Task: estimate the RPBE result for Al substituting for Cu at the Σ5 (310)[001] symmetric tilt grain boundary in fcc Cu (one Al atom per 0.20 nm² of boundary, pulled along its normal at 0 K with the lateral lattice held, 40-site bicrystal 3.6 Å across at its narrowest with boundaries 12 Å apart, strain counted from the clean bicrystal's length, tension positive).
Answer: tensile stress at 15.75% strain 13.0 GPa

Task: estimate the DFT (r2SCAN) result for the substitutionally Bi-doped Σ5 (210)[001] symmetric tilt GB in fcc Al (one Bi atom per 0.18 nm² of boundary, pulled along its normal at 0 K with the lateral lattice held, 32-site bicrystal 4.0 Å across at its narrowest with boundaries 15 Å apart, strain counted from the clean bicrystal's length, tension positive) (remark: not fully relaxed).
Answer: tensile stress at 18% strain 2.9 GPa and tensile stress at 24% strain 2.6 GPa